DFT results

DFT-HSE06 run on bismuth arsenate (C2/c, monoclinic) finished: calculated E_gap = 3.87 eV
DFT-PBE run on HfCoB (Pnma, orthorhombic) finished: calculated E_gap = 0.00 eV
DFT-HSE06 run on KBe4As3 (P4/mmm) finished: calculated E_gap = 0.97 eV
DFT-PBE run on SmVO3 (Pnma) (remark: 4f levels left out) finished: calculated E_gap = 0.00 eV